{"compound": "willemite-II silicon nitride", "system": "O substitutional on N (O(N)), substitution level 1/16", "method": "PBE+D3(BJ)", "calculated max. energy gap near E_F [eV]": 3.603, "calculated E_LUMO − E_HOMO [eV]": 0.000, "experimental value": "undoped Si3N4 (c (cubic), Fd-3m): band gap = 4.8 eV"}
{"compound": "WC-type molybdenum mononitride", "space_group": "P-6m2", "system": "(11-20) face, film thickness 5.7 Å", "method": "rev-vdW-DF2", "E_surf [J m-2]": 2.3}
{"compound": "filled skutterudite Fe4LaP12", "system": "neutral antisite La on the Fe sublattice (La(Fe)), 34-site supercell", "method": "PBE", "DOS near E_F (about ±0.4 eV) [states/eV per atom]": 0.149}
{"compound": "α-quartz silica", "system": "(0001) face, film thickness 9.1 Å", "method": "PBEsol", "E_surf [J m-2]": 2.4, "experimental value": "SiO2 (quartz, P3121): mean surface energy = 0.78 J/m² (powder)"}
{"compound": "trigonal platinum disulfide", "space_group": "P-3m1", "system": "ultrathin sheet, 1 monolayer", "method": "r2SCAN+rVV10", "average electron effective mass [m₀]": 0.39}
{"compound": "triclinic Al3InZn2O8", "space_group": "P1", "method": "HSE06@PBE", "calculated max. energy gap near E_F [eV]": 4.133, "calculated E_LUMO − E_HOMO [eV]": 4.133}
{"compound": "1T-TiSSe", "system": "ultrathin sheet, 5-layer-thick film", "method": "rVV10", "density of states at the Fermi level [states/eV per atom]": 0.232}
{"compound": "tetragonal tungsten disilicide", "space_group": "I4/mmm", "system": "neutral interstitial O atom (O(i)), 27-atom simulation cell, +1% equibiaxial strain parallel to (001)", "method": "r2SCAN", "DOS near E_F (about ±0.4 eV) [states/eV per atom]": 0.160}
{"compound": "ferroelectric lithium tantalate", "system": "(11-20) face, film thickness 10.3 Å", "method": "PBE", "E_vac − E_CBM [eV]": 3.3}
{"compound": "Pb2OFCl", "space_group": "Cmme", "system": "(110) surface, 8.0 Å film", "method": "PBE", "⟨d_NN⟩ [angstrom]": 2.400, "slab thickness d between the centres of the outermost atoms [angstrom]": 5.982, "shortest interatomic distance [angstrom]": 2.133}
{"compound": "rhombohedral cobalt disilicide", "space_group": "R-3m", "system": "neutral antisite Co on the Si sublattice (Co(Si)), 24-atom simulation cell, -2.25% equibiaxial strain parallel to (111)", "method": "PBEsol", "average outward displacement of the defect's nearest neighbors [angstrom]": -0.013, "largest atomic shift in the host crystal [angstrom]": 0.029}
{"compound": "Zn3SSe2", "space_group": "P63mc", "system": "(10-10) surface, 6.9 Å film", "method": "PBE", "E_surf [J m-2]": 0.3}
{"compound": "cubic CuNi", "space_group": "Pm-3m", "system": "(110) face, film thickness 4.0 Å", "method": "PBE", "E_surf [J m-2]": 1.7}
{"compound": "tetragonal tungsten digermanide", "space_group": "I4/mmm", "system": "(001) face, film thickness 4.1 Å", "method": "PBE", "E_surf [J m-2]": 1.4}
{"compound": "A15 GaMo3", "space_group": "Pm-3n", "system": "neutral antisite Ga on the Mo sublattice (Ga(Mo)), 32-site supercell", "method": "PBEsol", "DOS near E_F (about ±0.4 eV) [states/eV per atom]": 0.517}
{"compound": "NbSiAs", "system": "(100)-cut slab, thickness of about 10 Å, with substitution of the outermost As by Sn", "method": "r2SCAN", "work function Φ [eV]": 4.5}
{"compound": "rhombohedral Al5PAs4", "space_group": "R3m", "system": "(11-20) face, film thickness 6.0 Å", "method": "PBEsol", "⟨d_NN⟩ [angstrom]": 2.415, "slab thickness d between the centres of the outermost atoms [angstrom]": 4.491, "shortest interatomic distance [angstrom]": 2.325}
{"compound": "chalcopyrite copper gallium diselenide", "system": "(110) face, film thickness 4.0 Å", "method": "PBEsol", "E_surf [J m-2]": 0.4}
{"compound": "BaSrO2", "space_group": "R-3m", "system": "(11-20) surface, 3.8 Å film", "method": "HSE06@PBE", "valence band maximum below the vacuum level [eV]": 4.4}
{"compound": "TiPdSi2", "space_group": "Pmn21", "system": "neutral Ti-on-Si antisite (next to 4 Pd, 4 Si and 3 Ti), 32-atom cell", "method": "PBEsol", "average outward displacement of the defect's nearest neighbors [angstrom]": 0.032, "largest atomic shift in the host crystal [angstrom]": 0.323}
{"compound": "MoSeS", "space_group": "C2/m", "system": "sheet, 2 layers", "method": "PBE+D3(BJ)", "valence band maximum below the vacuum level [eV]": 5.2}
{"compound": "monoclinic AlGaIn4N6", "space_group": "Cm", "method": "PBE0@PBE", "calculated minimum direct band gap [eV]": 2.245}
{"compound": "trigonal MoWNb", "space_group": "P3m1", "system": "neutral antisite W on the Nb sublattice (W(Nb)), pure-element reservoirs, 27-atom supercell", "method": "r2SCAN", "energy of formation [eV]": 0.1}
{"compound": "rhombohedral Ti2NiMn3O8", "space_group": "R-3m", "method": "rigid-ion Morse (force field)", "remark": "not the ground state", "volume [Å³ per atom]": 11}